Computed values

Formula  Symmetry  Functional  Result
hexagonal Mg4 Pd1 Rh1 Si2  P-6m2  r2SCAN  mean Bader charge (Mg) 1.54 e; mean Bader charge (Rh) -2.82 e; mean Bader charge (Pd) -2.39 e; mean Bader charge (Si) -0.48 e
tetragonal Ga4 La2 Pt1 Zn3  P-4m2  r2SCAN  volume 19.5 Å³/atom
cubic Co4 Fe1 Sc1  F-43m  r2SCAN  interband ε2 (0.5 eV) 59; interband ε2 (0.75 eV) 58; interband ε2 (1 eV) 61; interband ε2 (1.25 eV) 40; interband ε2 (1.5 eV) 40; interband ε2 (2 eV) 21
Mn6Co5Ru  Immm  r2SCAN  bulk modulus 201 GPa